First-principles data

At the r2SCAN+rVV10 level, monoclinic NbCr$_{2}$Se$_{5}$S (Cm, #8) shows an E$_{form}$ of -0.82 eV/atom.